Simulation summary

## Hf3W2 (R-3m)
PET-OMAD-S (machine-learned potential) results
lowest zone-centre optic mode frequency (negative when imaginary): 83.53 cm⁻¹

## Si6W2Zr (C222)
r²SCAN results
computed band gap: 0.00 eV

## cubic antiperovskite Ca3OSn, +2.25% (110) biaxial strain, out-of-plane dimension fixed
LDA results
lowest zone-centre optic mode frequency (negative when imaginary): 101.8 cm⁻¹

## As4Ga3In2N (R3m), +3% (0001) biaxial strain, out-of-plane dimension fixed
PBEsol results
elastic strain energy: 19.37 meV per atom
average in-plane normal stress (+ tensile, − compressive): 4.345 GPa

## Al3Ga4InP8 (R3m)
r2SCAN+rVV10 results
remark: doubtful: it includes the strain energy of another functional's geometry
enthalpy of formation: -0.56 eV/atom

## AgCu2Lu3O6 (C2/m)
SevenNet-0 (machine-learned potential) results
compression modulus: 113 GPa

## AsPZn (C2)
PBEsol results
max. Γ phonon freq. (computed cell): 379.4 cm⁻¹

## zinc-blende AlAs (F-43m)
r2SCAN+D4 results
computed band gap: 1.80 eV
lab value: band gap 2.16 eV (approximate)

## As3BiTl4 (P-43m)
LAK results
electronic DOS in a window of about ±0.2 eV centered on the Fermi energy: 0.123 states/eV per atom

## AuMg4Rh (P4/mmm)
SevenNet-l3i5 (machine-learned potential) results
remark: doubtful: it relaxed to a cell whose proportions differ from the given one's by over 8%
average volume per atom: 17.9 Å^3/atom

## PbSi9 (Imm2)
PET-OMAD-S (machine-learned potential) results
arithmetic mean of the Voigt and Reuss shear moduli: 40.91 GPa
modulus of elasticity (Hill average): 104.5 GPa
Poisson's ratio (Hill): 0.277
polycrystalline longitudinal sound velocity: 6.110 km s⁻¹
transverse sound velocity vt of the polycrystalline aggregate: 3.395 km s⁻¹
ΘD (elastic): 404.7 K

## BeCs2O2 (I4/mmm)
PBEsol results
lowest zone-centre optic mode frequency (negative when imaginary): 46.00 cm⁻¹

## β1-Cu3Al (Fm-3m), +2% uniaxial strain along [001]
PBEsol results
average volume per atom: 12.0 Å^3/atom

## ordered AlAs0.4Sb0.6 (R-3m), (11-20)-plane biaxial strain: -3%
PBEsol results
average volume per atom: 20.4 Å^3/atom

## HfS3SeZr (P3m1)
DD-r2SCANH results
computed direct band gap: 2.014 eV

## HfPt2S5Se (P3m1)
rev-vdW-DF2 results
enthalpy of formation: -0.92 eV/atom